Simulation summary

* Hf<sub>2</sub>ZrSnO<sub>8</sub> in P-42m, tetragonal: MACE-MPA-0 (machine-learned potential) isotropic shear modulus μ (Hill approximation) 41.76 GPa, Young's modulus (Voigt–Reuss–Hill average) 117.7 GPa, max. Γ phonon freq. (computed cell) 723.0 cm-1, mixing enthalpy with respect to P-43m Zr<sub>3</sub>SnO<sub>8</sub> and P-43m Hf<sub>3</sub>SnO<sub>8</sub> 2.180 meV/atom, Voigt-Reuss-Hill Poisson ratio ν<sub>VRH</sub> 0.409, longitudinal acoustic velocity (polycrystalline average) 5.686 km s⁻¹
* MgCu<sub>2</sub>SiTeS<sub>3</sub> in Pmn2<sub>1</sub>, orthorhombic: MACE-MPA-0 (machine-learned potential) isotropic shear modulus μ (Hill approximation) 21.74 GPa, Young's modulus (Voigt–Reuss–Hill average) 58.14 GPa, max. Γ phonon freq. (computed cell) 444.3 cm-1, mixing enthalpy with respect to Pmn21 MgCu<sub>2</sub>SiS<sub>4</sub> and Pmn21 MgCu<sub>2</sub>SiTe<sub>4</sub> 44.92 meV/atom, Voigt-Reuss-Hill Poisson ratio ν<sub>VRH</sub> 0.337, longitudinal acoustic velocity (polycrystalline average) 4.734 km s⁻¹
* SrCa<sub>7</sub>Ni<sub>4</sub> in P1, triclinic: PET-OMat-S (machine-learned potential) isotropic shear modulus μ (Hill approximation) 12.77 GPa, Young's modulus (Voigt–Reuss–Hill average) 32.16 GPa, max. Γ phonon freq. (computed cell) 212.4 cm-1, mixing enthalpy with respect to C2/m Ca<sub>2</sub>Ni and C2/m Sr<sub>2</sub>Ni 3.733 meV/atom, Voigt-Reuss-Hill Poisson ratio ν<sub>VRH</sub> 0.259, longitudinal acoustic velocity (polycrystalline average) 3.720 km s⁻¹
* Ag<sub>2</sub>SnTe<sub>3</sub> in Cc, monoclinic: MACE-MPA-0 (machine-learned potential) isotropic shear modulus μ (Hill approximation) 8.52 GPa, Young's modulus (Voigt–Reuss–Hill average) 23.53 GPa, Voigt-Reuss-Hill Poisson ratio ν<sub>VRH</sub> 0.380
* Hf<sub>4</sub>Bi<sub>5</sub>Sb<sub>3</sub> in Fmm2, orthorhombic: PET-MAD-S 1.6 (machine-learned potential) isotropic shear modulus μ (Hill approximation) 28.84 GPa, Young's modulus (Voigt–Reuss–Hill average) 77.67 GPa, max. Γ phonon freq. (computed cell) 176.6 cm-1, mixing enthalpy with respect to P4/nmm HfSb<sub>2</sub> and P4/nmm HfBi<sub>2</sub> 4.649 meV/atom, Voigt-Reuss-Hill Poisson ratio ν<sub>VRH</sub> 0.347, longitudinal acoustic velocity (polycrystalline average) 3.293 km s⁻¹
* VNi<sub>6</sub>Si in P4/mmm, tetragonal: PET-OMat-S (machine-learned potential) isotropic shear modulus μ (Hill approximation) 95.85 GPa, Young's modulus (Voigt–Reuss–Hill average) 249.9 GPa, elastic stiffness constant C<sub>11</sub> 303.7 GPa, elastic stiffness constant C<sub>12</sub> 163.6 GPa, elastic stiffness constant C<sub>13</sub> 171.4 GPa, elastic stiffness constant C<sub>33</sub> 291.1 GPa
* Ca4InSb in P4/mmm: PET-MAD-S 1.6 (machine-learned potential) isotropic shear modulus μ (Hill approximation) 18.20 GPa, Young's modulus (Voigt–Reuss–Hill average) 45.91 GPa, elastic stiffness constant C<sub>11</sub> 51.04 GPa, elastic stiffness constant C<sub>12</sub> 27.64 GPa, elastic stiffness constant C<sub>13</sub> 16.31 GPa, elastic stiffness constant C<sub>33</sub> 65.70 GPa
* BaSrCoVO6 in F-43m: PBEsol isotropic shear modulus μ (Hill approximation) 105.0 GPa, Young's modulus (Voigt–Reuss–Hill average) 265.1 GPa, max. Γ phonon freq. (computed cell) 716.6 cm-1, Voigt-Reuss-Hill Poisson ratio ν<sub>VRH</sub> 0.262, longitudinal acoustic velocity (polycrystalline average) 7.122 km s⁻¹, polycrystalline transverse sound velocity 4.043 km s⁻¹
* Al<sub>2</sub>BP<sub>2</sub>As in I-4m2, tetragonal: PET-MAD-S 1.6+D3(BJ) (machine-learned potential) isotropic shear modulus μ (Hill approximation) 60.29 GPa, Young's modulus (Voigt–Reuss–Hill average) 149.8 GPa, elastic stiffness constant C<sub>11</sub> 176.5 GPa, elastic stiffness constant C<sub>12</sub> 33.52 GPa, elastic stiffness constant C<sub>13</sub> 67.60 GPa, elastic stiffness constant C<sub>33</sub> 189.1 GPa
* MgCdSeTe in I2<sub>1</sub>2<sub>1</sub>2<sub>1</sub>, orthorhombic: MACE-MPA-0+D3(BJ) (machine-learned potential) isotropic shear modulus μ (Hill approximation) 13.08 GPa, Young's modulus (Voigt–Reuss–Hill average) 35.60 GPa, Voigt-Reuss-Hill Poisson ratio ν<sub>VRH</sub> 0.361
* MgIn<sub>2</sub>S<sub>2</sub>Te<sub>2</sub> in C2, monoclinic: PBE0-1/3 isotropic shear modulus μ (Hill approximation) 15.35 GPa, Young's modulus (Voigt–Reuss–Hill average) 39.20 GPa, max. Γ phonon freq. (computed cell) 321.3 cm-1, Voigt-Reuss-Hill Poisson ratio ν<sub>VRH</sub> 0.277, longitudinal acoustic velocity (polycrystalline average) 3.349 km s⁻¹, polycrystalline transverse sound velocity 1.861 km s⁻¹
* Si<sub>2</sub>GeSn in Ama2, orthorhombic: r2SCAN isotropic shear modulus μ (Hill approximation) 42.57 GPa, Young's modulus (Voigt–Reuss–Hill average) 105.8 GPa, Voigt-Reuss-Hill Poisson ratio ν<sub>VRH</sub> 0.242, H<sub>V</sub> (empirical estimate) 6.429 GPa, longitudinal acoustic velocity (polycrystalline average) 5.426 km s⁻¹, polycrystalline transverse sound velocity 3.164 km s⁻¹
* Rb<sub>2</sub>GeClBr<sub>3</sub> in Immm, orthorhombic: PET-OMat-S (machine-learned potential) isotropic shear modulus μ (Hill approximation) 7.43 GPa, Young's modulus (Voigt–Reuss–Hill average) 19.37 GPa, Voigt-Reuss-Hill Poisson ratio ν<sub>VRH</sub> 0.303, longitudinal acoustic velocity (polycrystalline average) 2.803 km s⁻¹, polycrystalline transverse sound velocity 1.489 km s⁻¹, Θ<sub>D</sub> (elastic) 149.1 K
* LaMn<sub>3</sub>Ge<sub>2</sub> in P6<sub>3</sub>/mmc, hexagonal: r2SCAN (remark: doubtful) isotropic shear modulus μ (Hill approximation) 28.31 GPa, Young's modulus (Voigt–Reuss–Hill average) 74.22 GPa, elastic stiffness constant C<sub>11</sub> 112.5 GPa, elastic stiffness constant C<sub>12</sub> 74.26 GPa, elastic stiffness constant C<sub>13</sub> 25.05 GPa, elastic stiffness constant C<sub>33</sub> 120.4 GPa
* cubic CaSiO3 perovskite in Pm-3m: MACE-MPA-0 (machine-learned potential) isotropic shear modulus μ (Hill approximation) 169.8 GPa, Young's modulus (Voigt–Reuss–Hill average) 406.9 GPa, elastic stiffness constant C<sub>11</sub> 369.2 GPa, elastic stiffness constant C<sub>12</sub> 152.3 GPa, elastic stiffness constant C<sub>44</sub> 229.3 GPa, Voigt-Reuss-Hill Poisson ratio ν<sub>VRH</sub> 0.198
* Ta2ReMn in Pmma: MACE-MPA-0 (machine-learned potential) isotropic shear modulus μ (Hill approximation) 134.4 GPa, Young's modulus (Voigt–Reuss–Hill average) 352.2 GPa, max. Γ phonon freq. (computed cell) 270.4 cm-1, Voigt-Reuss-Hill Poisson ratio ν<sub>VRH</sub> 0.310, longitudinal acoustic velocity (polycrystalline average) 5.506 km s⁻¹, polycrystalline transverse sound velocity 2.888 km s⁻¹